We ran r2SCAN ΔSCF on a Hf atom (bonded to 6 O at 1.98 to 2.28 Å; bonded to the added O; 3.0 Å into the amorphous HfO2 from the electrode's outer plane) at interstitial O (1.9 Å into the amorphous HfO2 from the electrode's outer plane) in a stack of TaN(001)/a-HfO2/TaN(001) (+4.8 O/nm²) (remark: atoms' shifts narrowly missed their lab check; one small model of the interface; the stack has a lower, rebuilt form; includes a wider rearrangement of the stack; a final state screened by an electron from the metal, up to 1 eV under the poorly screened one; the oxide's binding energies are probably too high) and found that its offset of the solid's Fermi-referenced Hf 4f binding energy from the vacuum-referenced Hf 4f ionization energy of gaseous HfF4 is -8.19 eV.